Simulation summary

## hydroxylated monoclinic HfO2(-111), with 2.3 terminal OH and 2.3 bridging OH per nm², reaction O-H* + NbCl5 → O-NbCl4* + HCl (first ligand exchange), 1.31 nm² cell
HSE06-D3(BJ)//r2SCAN+rVV10 results
remark: a surface atom is also pulled from its site; other bonds change too
theoretical band gap of the thin slab after the reaction step (surface states included, any gas-phase product removed): 4.05 eV
post-reaction HOMO level of the slab relative to E_vac (any gaseous by-product removed): -8.07 eV
lowest unoccupied eigenvalue of the final-state slab (E_vac = 0, any gas-phase product removed): -4.02 eV

## Si0.5Ge0.5(100)-(2×1), with one H on each dimer atom, etch step (*Si)Ge(OH)3 + H2O(g) + H2O(g) → *SiH + Ge(OH)4(g) + H2O(g) (H2O breaking the last Ge-Si back bond, with a second H2O as the proton's relay; once the site has reacted with 2 H2O), at the Ge that starts bonded to O at 1.78, O at 1.79, O at 1.80 and Si at 2.39 Å, whose 2.39 Å bond breaks, 1.22 nm² cell
HSE06-D3(BJ)//r2SCAN+rVV10 results
remark: its k-points omit Γ, so the gap may be too wide; one random arrangement of the alloy
theoretical initial thin-slab band gap including surface states: 2.18 eV
position of the slab's highest filled level prior to reaction, with the vacuum level set to zero: -5.21 eV
energy of the lowest unoccupied state of the initial slab, referenced to vacuum: -3.03 eV

## single-silanol-terminated (101) surface of α-cristobalite SiO2 with a hydroxyl density of 4.9 nm⁻², etch step (*O)3SiF + H2O(g) → (*O)2SiF(OH) + *OH (H2O breaking the Si-O back bond; biaxially strained by +2%), cell area 1.70 nm²
HSE06-D3(BJ)//r2SCAN+rVV10 results
theoretical initial thin-slab band gap including surface states: 7.63 eV
position of the slab's highest filled level prior to reaction, with the vacuum level set to zero: -9.05 eV
energy of the lowest unoccupied state of the initial slab, referenced to vacuum: -1.42 eV
theoretical electronic gap of the thin slab model at the TS geometry, counting surface states: 7.42 eV
theoretical band gap of the thin slab with adsorbed products, including surface states: 7.40 eV

## dimerized silicon (100)-(2×1) whose dimers each carry one hydrogen atom and one OH group, the latter always on the same side of the row, reaction O-H* + O-Ta(NMe2)4* → (O)2Ta(NMe2)3* + HNMe2 (later ligand exchange; following O-H* + Ta(NMe2)5 → O-Ta(NMe2)4* + HNMe2; the grafted Ta is bonded to one O of the surface), cell area 1.18 nm²
HSE06-D3(BJ)//r2SCAN+rVV10 results
remark: its k-points omit Γ, so the gap may be too wide
theoretical band gap of the thin slab before the reaction step (surface states included): 1.99 eV
ε_HOMO of the starting slab relative to the vacuum level: -4.45 eV
E_LUMO of the slab vs. vacuum (before the step): -2.47 eV